DFT results

SeTeTi3 in Cmcm was studied in rev-vdW-DF2, where its heat of formation equals -0.75 eV per atom.
Within DFT (r2SCAN), AuMnS4Zr in Imma is found to have a heat of formation of -1.05 eV per atom.